DFT results

We ran r²SCAN on HSE06 geometries on B_N–C_N in hexagonal boron nitride (at the measured lattice, charge 0, spin 1/2, about C1 symmetry, nucleus: B with 2 N at 1.44 to 1.48 Å and 1 B at 1.76 Å, 1.76 Å from the atom with the most spin) and found that its CQ(¹¹B) is 3.32 MHz and its integrated spin magnetization in the atom's Voronoi volume is 0.107 electrons.